HSE06 run on zinc blende gallium arsenide (No. 216), As–O complex (As_Ga–O_As), charge 0, spin 1/2, about C3v symmetry, nucleus: As with 3 Ga at 2.45 to 2.48 Å and 1 As at 2.49 Å, 2.49 Å from the atom with the most spin, mean of 3 alike (remark: this charge is never the stable one; the cell is far too small for this state; the isotropic part lacks core polarization; in a test radical the isotropic part was over 25% off the all-electron value) finished: A_iso(⁷⁵As) = 124 MHz, axial hyperfine interaction parameter b for ⁷⁵As (where A∥ = a + 2b) = 7.31 MHz